Simulation summary

TiTa<sub>8</sub>(100) surface in I4/mmm, 14.7 Å thick film by r2SCAN -> work function 3.78 eV
BaCaCu2Si2 in P-3m1, (11-20) surface, 8.2 Å film by vdW-DF3-opt1 -> work function 3.52 eV
Ba<sub>2</sub>PtNi(11-20) surface in R3m, 6.5 Å thick film by LDA (remark: doubtful) -> work function 1.87 eV
Mg<sub>2</sub>AuAg(110) surface in Fm-3m, 13.8 Å thick film by HSE06 -> work function 4.07 eV
InAu<sub>3</sub>Sn<sub>3</sub>(0001) surface in R-3, 11.9 Å thick film by SCAN+rVV10 -> work function 4.47 eV
NbPt<sub>2</sub>(110) surface in Immm, 11.4 Å thick film by HSE06 -> work function 4.91 eV
Mn<sub>2</sub>Ga<sub>2</sub>Si, (0001) film, thickness ≈ 10 Å, indices referred to the ordered cell, In substituted for the outermost Ga by r2SCAN (remark: doubtful) -> work function 4.23 eV
Nb<sub>2</sub>Pt<sub>3</sub>(001) surface in Immm, 21.2 Å thick film by PBEsol -> work function 5.30 eV
Hf<sub>2</sub>ZnSi, (010) film, thickness ≈ 9 Å, indices referred to the ordered cell, Cd substituted for the outermost Zn by r2SCAN -> work function 4.20 eV
Cu<sub>3</sub>In(100) surface in I4/mmm, 3.8 Å thick film by BEEF-vdW -> work function 4.34 eV
VW2Si6 in I4/mmm, (110) surface, 4.5 Å film by PBEsol -> work function 4.44 eV
TiV<sub>2</sub>(110) surface in I4/mmm, 6.4 Å thick film by BEEF-vdW -> work function 4.77 eV